Computed values

the gas-phase dissociative electron attachment e⁻ + ZrHF2 → ZrHF⁻ + F by B2GP-PLYP-D3(BJ)//ωB97X-D3(BJ) (remark: not checked against measurements; spin-contaminated) -> thermochemical threshold energy at 0 K 6.23 eV